Q: What does DFT (r2SCAN) give for MgGa₂TiO₆ [No. 33]?
A: The formation energy is -2.66 eV/atom.

Q: What does r2SCAN+rVV10 give for Sr₂HfS₃ [No. 194]?
A: The formation energy is -2.01 eV/atom.

Task: estimate the r2SCAN+U+rVV10 result for BiMnF₆ [No. 2].
Answer: formation energy -2.67 eV/atom

Q: What does DFT (r2SCAN) give for Mg3Co4Ge3 [I4/mmm]?
A: The formation energy is -0.13 eV/atom.

Task: estimate the DFT (r2SCAN) result for HfW4N5 [R-3m].
Answer: formation energy -0.29 eV/atom

Task: estimate the DFT (r2SCAN) result for In2WO3 [P21/c].
Answer: formation energy -1.54 eV/atom

Q: What does r2SCAN+rVV10 give for NiFeAl2S5 [C2/m]?
A: The formation energy is -0.89 eV/atom.

Q: What does DFT (r2SCAN) give for Sr₃AuPO₂ [No. 25]?
A: The formation energy is -2.02 eV/atom.

Q: What does DFT (r2SCAN) give for Ba₄Zr₃Sn₅O₂₀ [No. 166]?
A: The formation energy is -2.73 eV/atom.

Task: estimate the DFT (r2SCAN) result for TiW4Ir3 [P-6m2].
Answer: formation energy -0.10 eV/atom

Q: What does DFT (r2SCAN) give for Cr₅C₂Se [No. 1]?
A: The formation energy is -0.06 eV/atom.

Task: estimate the DFT (r2SCAN) result for ScAlTiO5 [Pnnm].
Answer: formation energy -3.44 eV/atom

Q: What does DFT (r2SCAN) give for KAu3GeS4 [Pbca]?
A: The formation energy is -0.52 eV/atom.

Task: estimate the DFT (r2SCAN) result for Tl4TiO4 [I-4].
Answer: formation energy -1.54 eV/atom

Task: estimate the DFT (r2SCAN) result for ZnGa₂SnN₄ [No. 33].
Answer: formation energy -0.36 eV/atom

Task: estimate the r2SCAN+U result for NiGeRuO₅ [No. 62].
Answer: formation energy -1.39 eV/atom